| compound | space group | case | method | energy in LDA above the mixture of its competing phases [meV per atom] |
|---|---|---|---|---|
| ScMnSi2 | Pbam, #55 | compare: mixture | LDA against the same mixture relaxed again | -13 |
| Hf4TaN4 | I4/m, #87 | compare: mixture | LDA against the same mixture relaxed again | 46 |
| Heusler LaCu2In | - | compare: mixture | LDA against the same mixture relaxed again | 64 |
| Mn5Al | Cmmm | compare: mixture | LDA against the same mixture relaxed again | -11 |
| WMnPt6 | P4/mmm | compare: mixture | LDA against the same mixture relaxed again | 50 |
| YIn(AsO4)2 | I-4m2, #119 | compare: mixture | LDA against the same mixture relaxed again | 52 |
| Pb2O3 | P21/c, #14 | compare: mixture | LDA against the same mixture relaxed again | -12 |
| Sc6GeS5 | C2/m, #12 | compare: mixture | LDA against the same mixture relaxed again | 9 |
| La2Ni2Ge | Immm, #71 | compare: mixture | LDA against the same mixture relaxed again | -10 |
| Zr3N | R-3c, #167 | compare: mixture | LDA against the same mixture relaxed again | 9 |
| V3CAs | Cmcm, #63 | compare: mixture | LDA against the same mixture relaxed again | -18 |
| ordered Mg0.6Hg0.4Se | I-4m2, #119 | compare: mixture | LDA against the same mixture relaxed again | 37 |